Computed values

* Pd(111) with 1.0 Cl per nm² on its terrace, etch step *PdCl + *Cl → PdCl2(g) (the Pd is an adatom, and takes Cl from the terrace), 1.05 nm² cell: r2SCAN+rVV10 (remark: r2SCAN+rVV10's magnetism here may be an artefact) Pd-Cl distance at the transition state (a bond that the reaction forms) 3.10 Å, Pd-Cl distance at the transition state (a bond that the reaction breaks, shortest of 3) 2.60 Å, Pd-Cl distance at the transition state (a bond that the reaction breaks, longest of 3) 4.69 Å, lower bound on the transition state's imaginary frequency 62 cm-1